- PtCdPb in F-43m, (110) surface, 11.5 Å film: GGA-PBE (remark: doubtful: it includes the strain energy of another functional's geometry) surface energy γ 0.64 J/m^2
- SnBi in Cmce, (001) surface, 13.0 Å film: GGA-PBEsol surface energy γ 0.44 J/m^2
- GeHfO₄(101̄0) slab in P6₃mc, thickness t = 5.2 Å: GGA-PBE surface energy γ 1.13 J/m^2
- Zr2Si in I4/mcm, (101) surface, 10.3 Å film: vdW-DF-cx (remark: doubtful: it includes the strain energy of another functional's geometry) surface energy γ 2.39 J/m^2
- Pd(001) slab in Fd3̄m, thickness t = 8.4 Å: EAM (force field) surface energy γ 1.69 J/m^2; vs measured: Pd (fcc, Fm-3m): mean surface energy 2.1 J/m²
- InAl3As4 in I4/mmm, (100) surface, 5.4 Å film: MACE-MPA-0 (machine-learned potential) surface energy γ 0.18 J/m^2
- A-type Y₂O₃(0001) slab, thickness t = 11.8 Å: MACE-MPA-0 (machine-learned potential) surface energy γ 0.76 J/m^2; vs measured: Y2O3 (cubic, Ia-3): mean surface energy 1.66 J/m² (surface enthalpy)
- YAuSn(101̄0) slab in P6₃mc, thickness t = 8.2 Å: r²SCAN (remark: doubtful: it includes the strain energy of another functional's geometry) surface energy γ 1.38 J/m^2